First-principles data

triclinic elemental sulfur [P-1, triclinic] (at 0.5 GPa) was studied in rev-vdW-DF2 (remark: doubtful), where its effective mass of electrons equals 1.02 m_0.
Within r²SCAN, monoclinic Ag2CdSe3SiTe [Cm, monoclinic] is found to have an effective mass of electrons of 0.11 m_0.
triclinic C6H6N4O2 [P-1, triclinic] (at 2 GPa) was studied in rVV10, where its effective mass of electrons equals 2.52 m_0.
triclinic C22H24S2 [P-1, triclinic] (at 1 GPa) was studied in GAM (remark: doubtful), where its effective mass of electrons equals 3.91 m_0.
Within TASK, BaSrCl4 [P4/mmm] (+1.6% biaxial strain in the (110) plane) is found to have an effective mass of electrons of 0.86 m_0.
RbMg4Sb3 [P4/mmm] (+0.5% uniaxial strain along [001]) was studied in AM05, where its effective mass of electrons equals 0.37 m_0.
Within r²SCAN, triclinic ordered Cu2Si0.25Ge0.75S3 [P1, triclinic] is found to have an effective mass of electrons of 0.96 m_0.
Within HSE, rhombohedral LaOPZn [R-3m, rhombohedral] is found to have an effective mass of electrons of 0.28 m_0.
rhombohedral Mg2Pb3Se2Te3 [R3m, rhombohedral] was studied in GGA-PBEsol, where its effective mass of electrons equals 0.20 m_0.
Within HLE16, trigonal Al2O6Te [P-31m, trigonal] (+1.5% biaxial strain in the (11-20) plane) is found to have an effective mass of electrons of 0.34 m_0.
Within TASK, 2H-strontium nickelate (at 3 GPa) is found to have an effective mass of electrons of 1.57 m_0.
Within vdW-DF-cx, trigonal ordered Mg0.25Zn0.75Se [P3m1, trigonal] (on the lattice of MgZn3S4) is found to have an effective mass of electrons of 0.13 m_0.